We ran r²SCAN on Ta14NbAl (space group Cmmm) (remark: metallic, and in good metals electrons carry most of the heat) and found that its B/G is 3.33, its speed of longitudinal sound waves is 4.21 km/s, its transverse sound velocity is 1.95 km/s, its average sound velocity is 2.19 km/s, its θD is 250 K and its amorphous limit of the lattice thermal conductivity is 0.66 W/(m·K). When CsLi2(OH)3 (space group P21/m) is calculated with r²SCAN, the B/G is 1.76, the speed of longitudinal sound waves is 3.87 km/s, the transverse sound velocity is 2.20 km/s, the average sound velocity is 2.45 km/s, the θD is 324 K and the amorphous limit of the lattice thermal conductivity is 0.91 W/(m·K). We ran r2SCAN+rVV10 on Ga3AsTe2Se (space group Cm) and found that its B/G is 1.55, its speed of longitudinal sound waves is 3.81 km/s, its transverse sound velocity is 2.24 km/s, its average sound velocity is 2.49 km/s, its θD is 247 K and its amorphous limit of the lattice thermal conductivity is 0.51 W/(m·K). We ran r2SCAN+rVV10 on C14H26N4 (space group P-1) and found that its B/G is 2.20, its speed of longitudinal sound waves is 3.87 km/s, its transverse sound velocity is 2.06 km/s, its average sound velocity is 2.30 km/s, its θD is 347 K and its amorphous limit of the lattice thermal conductivity is 1.1 W/(m·K).